{"formula": "wurtzite AlN with 33.3% Lu on the cation sublattice", "case": "(0001) film, +3% biaxial strain, one Al32Lu16N48 SQS", "xc": "r²SCAN+rVV10", "mean Z*⊥(Al), perpendicular to c [e]": 2.65, "average Born effective charge of Al along the c axis [e]": 2.81, "mean Z*⊥(Lu), perpendicular to c [e]": 2.83, "average Born effective charge of Lu along the c axis [e]": 3.31, "mean Z*⊥(N), perpendicular to c [e]": -2.71, "average Born effective charge of N along the c axis [e]": -2.97}
{"formula": "OH-terminated a-MoO3 (4.1 OH/nm²) as a model for molybdenum native oxide", "case": "reaction C2H5O* → C2H4 + OH* at a full inhibitor layer of ethanol (bound by EtOH + OH* → C2H5O* + H2O; 3.4 per nm²), surface cell area 1.46 nm²", "xc": "optB88-vdW//r²SCAN+rVV10", "remark": "r2SCAN+rVV10 missed its lab check on layers' densities and losses; one patch of a glass that a learned potential made", "energy of reaction to the separated products [eV]": 1.07}
{"formula": "gaseous TiCl4(OH2)⁻", "case": "doublet, anion of: aquatetrachlorotitanium", "xc": "ωB97X-D3(BJ)", "zero-point energy correction [eV]": 0.824, "harmonic wavenumber of the lowest-frequency vibration [cm⁻¹]": 42, "maximum harmonic vibrational wavenumber [cm⁻¹]": 3801}
{"formula": "gas-phase silylation Rh(EtCp)(chd) + SiH4 → Rh(SiH3)(chd) + EtCpH", "case": "EtCpH: 1-ethylcyclopentadiene, chd: 1,3-cyclohexadiene", "xc": "ωB97X-D3(BJ)", "length of the newly formed Rh–Si bond in the first product [angstrom]": 2.30, "MBO(Rh–Si) for the new bond in the first product": 0.99, "Hirshfeld charge of Rh in the first product [e]": 0.22, "distance between the newly bonded H and C atoms in the second product [angstrom]": 1.11, "Mayer bond order between the newly bonded H and C atoms in the second product": 0.92}
{"formula": "bare Ru(0001)", "case": "reaction [C2H5S]* + Hf(NMe2)4 → NMe2* + [C2H5S]Hf(NMe2)3 (Hf(NMe2)4 = tetrakis(dimethylamido)hafnium) at a full inhibitor layer of ethanethiol (bound by EtSH → C2H5S* + ½ H2; 6.3 per nm²), 1.57 nm² cell", "xc": "rev-vdW-DF2//r²SCAN+rVV10", "remark": "not checked against measurements; an inhibitor lifts off the surface, over an unknown barrier; from a constrained structure, not a true saddle", "transition-state level, with the zero of energy at the separated reactants [eV]": 4.38, "transition-state energy relative to the adsorbed state [eV]": 4.87}
{"formula": "gaseous Si(nPr)Cl2⁺", "case": "singlet, cation of: dichloro(propyl)silicon", "xc": "ωB97X-D3(BJ)", "zero-point energy correction [eV]": 2.689}
{"formula": "gas-phase electron–TaHCl3 collision process yielding the TaCl3⁺ fragment ion, a neutral H atom and 2 free electrons", "xc": "CCSD(T)//ωB97X-D3(BJ)", "remark": "not checked against measurements", "thermochemical threshold Eth(0 K) [eV]": 10.38}
{"formula": "gas-phase electron–WClBr collision process yielding the WCl⁺ fragment ion, a neutral Br atom and 2 free electrons", "xc": "PBE0-D3(BJ)//ωB97X-D3(BJ)", "remark": "not checked against measurements; a ground state's spin is unsure", "thermochemical threshold Eth(0 K) [eV]": 11.86}